First-principles data

HSE06-D3(BJ)//r²SCAN+rVV10 with a CCSD(T) cluster correction predicts that the etch step (*Si)GeH(OH)2 + HF(g) + H2O(g) → *SiH + GeHF(OH)2(g) + H2O(g) (HF breaking the last Ge-Si back bond, with H2O as the proton's relay) on hydrogen-terminated silicon (111) with one Si-H bond per top-layer atom (1.15 nm² cell) (remark: r2SCAN+rVV10 missed its lab check on barriers) has an activation barrier relative to the adsorbed reactants of 2.12 eV, a barrier height relative to the separated reactants of 1.17 eV, a backward activation energy E_a,b (adsorbed products as reference) of 2.01 eV and a ΔE_overall (maximum of later-state minus earlier-state energy, incl. desorption) of 2.16 eV. r²SCAN+rVV10 predicts that the etch step *HfF4 + HCl(g) → *HfF4-Cl + H (on 1 O) (HCl splitting its H-Cl bond) on non-crystalline HfO2 with 6.7 F atoms per square nanometre (at a site where one Hf atom starts bonded to O at 1.96, O at 2.03, O at 2.03, F at 2.16, F at 2.18, F at 2.25, F at 2.43 Å, 1.19 nm² cell) (remark: not checked against measurements; a barrierless path may exist; a higher saddle may lie on the way; one patch of a glass that a learned potential made; one site of one small amorphous model; the saddle covers only a later part of the step; the saddle may be that of another motion; the surface is metastable, as it has a lower form) has a transition-state energy relative to the initial state of the path of 0.44 eV and a TS energy relative to separated reactants of -0.62 eV. r²SCAN+rVV10 predicts that the etch step (*Ge)(*GeH)(*Si)SiH + H2O(g) → (*Ge)(*Si)SiH(OH) + *GeH2 (H2O breaking the Si-Ge dimer bond) on Si0.5Ge0.5(100)-(2×1) with its dimer atoms each bearing one H (at a site where one Si atom starts bonded to H at 1.49, Si at 2.36, Ge at 2.40, Ge at 2.45 Å, 1.22 nm² cell) (remark: this method missed its lab check on barriers; one random arrangement of the alloy) has an activation barrier relative to the adsorbed state of 1.14 eV, a TS energy relative to separated reactants of 0.95 eV, an energy barrier for the back reaction of 1.68 eV and a max_(i<j) (E_j − E_i) along the reaction path of 1.14 eV. HSE06-D3(BJ)//r²SCAN+rVV10 gives the reaction O-H* + SiMe2(NMe2)2 → O-SiMe2(NMe2)* + HNMe2 (first ligand exchange) on α-cristobalite SiO2(101) with 4.9 single Si-OH groups per nm² (1.63 nm² cell) (remark: r2SCAN+rVV10 missed its lab check on barriers; a higher saddle may lie on the way) an activation barrier relative to the adsorbed state of 0.59 eV and a transition state energy with respect to the isolated reactants of -0.41 eV. HSE06-D3(BJ)//r²SCAN+rVV10 with a CCSD(T) cluster correction predicts that the etch step (*N)2(*NH)SiCl + HCl(g) → (*N)2SiCl2···*NH2 (HCl adding across the Si-N back bond (to *NH)) on β-Si3N4(0001) (Cl: 6.0 nm⁻², NH: 6.0 nm⁻²) (1.50 nm² cell) (remark: r2SCAN+rVV10 missed its lab check on barriers) has an activation barrier relative to the adsorbed reactants of 2.13 eV, a barrier height relative to the separated reactants of 1.97 eV, an energy barrier for the reverse reaction of 0.10 eV and an effective activation energy E_a,eff (greatest rise from any state to any later state) of 2.13 eV. RPBE//r²SCAN+rVV10 gives the ligand transfer O* + CCl4 → O-CCl3* + Cl*, which hands Cl to a top Al atom (originally bonded to 3 O) on clean (0001) facet of α-Al2O3 (1.37 nm² cell) (remark: not checked against measurements; the saddle may be that of another motion; this method's largest rise lies between other states) an activation barrier relative to the adsorbed state of 0.26 eV, a TS energy relative to separated reactants of 0.37 eV and a max_(i<j) (E_j − E_i) along the reaction path of 0.77 eV.